Simulation summary

crystal  symmetry  case  functional  remark  result
bare Mo(110)  -  reaction SiMe3(OMe) → C4H11OSi* + H* (by C-H scission; SiMe3(OMe) = methoxytrimethylsilane), 1.12 nm² cell  optB88-vdW//r2SCAN+rVV10  r2SCAN+rVV10 missed its lab check on barriers  activation barrier from the adsorbed state 0.47 eV; energy of the transition state with respect to the separated reactants -0.44 eV
TiO$_{2}$/GeO$_{2}$ superlattice (rutile phase, (100) stacking)  -  alternating 3 and 1 cation layers, stress-free, space group P2/m  DFT (LDA)  not checked against measurements  calculated electronic band gap 1.6 eV
MoSi$_{2}$  I4/mmm  Mo randomly substituted for Si, mean over directions with stationary atoms, defect-to-lattice-site ratio 3.2:100, or 5% of the silicon positions  r2SCAN + Kubo-Greenwood on PBEsol geometries  not checked against measurements; the true value may be far higher, owing to localization; the host has few or slow carriers, so it may be off severalfold; run without spin, though such a defect may be magnetic  residual resistivity ρ$_{0}$ 414 μΩ·cm; residual resistivity per unit defect concentration 130 μΩ cm per % of sites
ZrO$_{2}$ in the tetragonal P42/nmc structure with Er replacing 18.8% of the cations, charge-balanced by vacancies on 4.69% of the O sites  -  cell and ions relaxed to zero stress, single Zr$_{26}$Er$_{6}$O$_{61}$ SQS cell  r2SCAN+rVV10  nearer to cubic than to tetragonal  volumetric mass density 6.659 g/cm³; effective polar-mode frequency 248 cm⁻¹
interfacial Mg in the Cu(111)/Si$_{3}$N$_{4}$(0001) coincidence interface (beta polymorph of Si$_{3}$N$_{4}$)  -  1 solute per 0.50 nm², 9:1 surface unit cell match, twist angle 0°, Si$_{3}$N$_{4}$ strain -0.3% and -0.3%  DFT (r2SCAN)  this method missed its lab check; an idealized interface, with no sites tried inside the Si3N4; the conductor would break within itself first; the fracture surfaces are metastable; includes a transfer of charge that parted faces wouldn't have  free-surface minus interface segregation energy per solute atom (Rice-Wang, negative = embrittling), with the solute on the Si$_{3}$N$_{4}$ fracture surface -0.73 eV; change in work of separation per unit area, solute on the Si$_{3}$N$_{4}$ fracture surface -0.23 J/m^2
interstitial H in amorphous In-Ga-Zn oxide (In:Ga:Zn = 1:1:2)  -  162-atom sample no. 8, Fermi level at the conduction band minimum, against ½H2  DFT (r2SCAN)  a learned potential made the glass; the activation energy is too high, to judge by measurements  combined formation (lowest) and long-range migration energy, E$_{f}$ + E$_{b}$, in the +1 charge state 0.02 eV
adsorbate-free W(110) against non-crystalline Si$_{3}$N$_{4}$ with 4.3 NH$_{2}$ and 4.3 NH per square nanometre  -  initial uptake of MoOF4 after the inhibitor (dimethylamino)trimethylsilane (100 Pa; a layer with a one-molecule gap in each cell wherever it stays), precursor partial pressure 10 Pa  transition-state theory on optB88-vdW//r2SCAN+rVV10 (no better than guessing on published processes)  r2SCAN+rVV10 missed its lab check on sticking probabilities; first steps on ideal surfaces, not a film's selectivity; one patch of a glass that a learned potential made; the slab has a lower form; this approach missed its lab check on selectivity; uptake on W(110) may be too high  log10 of the relative uptake rate on W(110) versus Si$_{3}$N$_{4}$ at 250 °C 0.0; log10 of the relative uptake rate on W(110) versus Si$_{3}$N$_{4}$ at 400 °C 0.0; log10 of the relative uptake rate on W(110) versus Si$_{3}$N$_{4}$ at 550 °C 0.0
single V adatom on suspended graphene containing a H-passivated divacancy, one H on each of its 4 edge atoms  -  -  HSE06+rVV10 on r2SCAN+rVV10 geometries  the same calculation in r2SCAN+rVV10 missed its lab check  binding strength at the deepest site, measured from the isolated atom (positive if bound) 1.70 eV; saddle-point energy for passing through, measured from the free-atom limit -0.96 eV; most favourable site energy, adatom on the perfect sheet taken as zero -0.94 eV; E$_{TS}$ for penetration vs. adatom on the pristine sheet -0.20 eV